DFT results

MACE-MPA-0 (machine-learned potential) run on orthorhombic RhCr (Pmma) finished: bulk modulus B_0 = 184 GPa
HSE06 run on monoclinic HgLi2GeS3Se (Cc) finished: mean atomic volume = 22.4 Å3/atom
r2SCAN run on triclinic HgZn2Te3 (P1), +2.4% axial strain in the [001] direction finished: longest center-to-vertex distance in the Hg coordination polyhedron = 3.045 Å, mean transverse strain ε_trans = -0.859 %
HSE06+D3 run on skippenite (Bi2Se2Te) finished: CBM effective mass = 0.15 m_0
revPBE0 run on tetragonal Y2SiCrO8 (I-4), at 6 gigapascals finished: calculated direct band gap = 2.903 eV, median ħω of optical transitions = 8.656 eV
r2SCAN run on Rb2BaZn2S4 (P-1), P-1 order with 50% unlike pairs finished: density = 3.719 g/cc, average distance from each atom to its closest neighbor = 2.594 Å, a = 7.870 Å, b lattice parameter = 8.104 Å, c = 8.737 Å
r2SCAN+SOC run on orthorhombic SnAg2 (Cmcm) finished: mean atomic volume = 19.8 Å3/atom
WC run on monoclinic WNiO4 (P2/c), +4.5% [010] uniaxial strain, lateral dimensions fixed finished: magnetic moment = 0.33 μ_B/atom
TPSS run on orthorhombic SrAsF (Cmcm) (remark: doubtful: it includes the strain energy of another functional's geometry) finished: formation enthalpy = -2.37 eV atom⁻¹
r2SCAN run on CSe2 (P63/mmc) finished: R at 589 nm = 41.33 %, RI at 589 nm = 3.329, imaginary refractive index (589 nm) = 1.989, RI at 193 nm = 0.818, imaginary refractive index (193 nm) = 2.494
HSE06 run on rhombohedral CuYSTe (R-3m) finished: calculated direct band gap = 2.111 eV
r2SCAN run on ZrSiO4 (I41/amd) finished: calculated direct band gap = 5.460 eV
HSE06+D3 run on PbH3Br (Cmc21), at 2.5 GPa finished: calculated direct band gap = 4.104 eV
PBEsol run on Y4GeAsSe2 (P2/m) finished: mean atomic volume = 23.8 Å3/atom
HSE06 run on trigonal Sn3Nb2SSe9 (P3m1) finished: near-Fermi-level density of states (DOS, window half-width ≈ 0.4 eV) = 0.189 states/eV per atom
r2SCAN run on orthorhombic Sn4AuPd5 (Immm) finished: near-Fermi-level density of states (DOS, window half-width ≈ 0.2 eV) = 0.359 states/eV per atom
HSE06 run on tetragonal Zn2HgCdS4 (I-42m), -2% axial strain in the [001] direction finished: calculated bandgap = 2.08 eV
PBE0 run on C18H16Cl2N4O2Se2 (P-1) finished: calculated bandgap = 3.77 eV
HSE06 run on CeRuAsO (P4/nmm) (remark: doubtful) finished: mean atomic volume = 17.6 Å3/atom
MS-B86bl run on trigonal Al4CoNi (P3m1) finished: formation enthalpy = -0.24 eV atom⁻¹
PBEsol+DMFT run on hexagonal PdSe2 (P63/mmc) finished: long-time d-shell moment in the paramagnet (maximum over sites) = 0.046 Bohr magnetons, largest unscreened (instantaneous) d-shell local moment = 0.922 Bohr magnetons, quasiparticle mass enhancement = 1.037
PBEsol run on cubic Sb (Im-3m) finished: calculated bandgap = 0.00 eV; vs experiment: Sb (amorphous): band gap 0.1 eV
LDA (VWN) run on tetragonal ScSi2 (I4/mmm) finished: near-Fermi-level density of states (DOS, window half-width ≈ 0.2 eV) = 0.923 states/eV per atom, average electron speed at the Fermi level = 4.196 10⁵ m/s
WC run on tetragonal ScSb2O4Cl (P4/mmm) finished: mean atomic volume = 14.3 Å3/atom
r2SCAN+rVV10 run on hexagonal SnNb4C3 (P63/mmc) finished: near-Fermi-level density of states (DOS, window half-width ≈ 0.4 eV) = 0.403 states/eV per atom
GFN1-xTB (tight binding) run on PbSi3C2Ge2 (Cm), at 1.5 GPa finished: mean atomic volume = 18.2 Å3/atom
vdW-DF3-opt1 run on rhombohedral KClF6 (R-3m) (remark: doubtful) finished: hole effective mass m_h* harmonically averaged over directions = 4.931 m_0
PET-OMat-S (machine-learned potential) run on orthorhombic MnCoY (Pmma) finished: arithmetic mean of the Voigt and Reuss shear moduli = 40.10 GPa, Hill-averaged Young's modulus = 107.5 GPa, Hill-averaged Poisson ratio = 0.340, polycrystalline longitudinal sound velocity = 5.078 km s⁻¹, polycrystalline transverse sound velocity = 2.501 km s⁻¹, elastic Debye temperature θ_D = 322.0 K
PBEsol run on tetragonal IrMn3 (I4/mmm) (remark: doubtful) finished: near-Fermi-level density of states (DOS, window half-width ≈ 0.2 eV) = 1.408 states/eV per atom, largest single-site spin moment (m_max) = 0.512 Bohr magnetons; vs experiment: IrMn3 (phase not stated): ordered moment 2.6 μB (for Mn)
PBEsol run on SrSnSe2 (P4/mmm) finished: arithmetic mean of the Voigt and Reuss shear moduli = 26.48 GPa, Hill-averaged Young's modulus = 67.65 GPa, energy per atom referenced to the Cm structure = 1.52 meV per atom, Hill-averaged Poisson ratio = 0.278, polycrystalline longitudinal sound velocity = 3.999 km s⁻¹, polycrystalline transverse sound velocity = 2.220 km s⁻¹
r2SCAN run on monoclinic W4CrNbCN5 (Pm) finished: magnetic moment = 0.21 μ_B/atom
MACE-MPA-0+D3(BJ) (machine-learned potential) run on orthorhombic HfLiScSe4 (Imma) finished: formation enthalpy = -1.51 eV atom⁻¹